Q: What does r2SCAN give for SnInMn4C2 (P-6m2, #187)?
A: The Vzz at the In nucleus is -14.7 ×10²¹ V/m², the In-site field-gradient asymmetry parameter is 0.00, the magnitude of the In quadrupole coupling constant is 274 MHz, the highest NQR transition frequency for In is 45.7 MHz, the Vzz at the Sn nucleus is -15.9 ×10²¹ V/m² and the Sn-site field-gradient asymmetry parameter is 0.00.

Q: What does r2SCAN give for IrCeH6 (R-3m, #166)?
A: The Vzz at the H nucleus is 1.20 ×10²¹ V/m², the H-site field-gradient asymmetry parameter is 0.27, the magnitude of the H quadrupole coupling constant is 0.083 MHz and the highest NQR transition frequency for H is 0.068 MHz.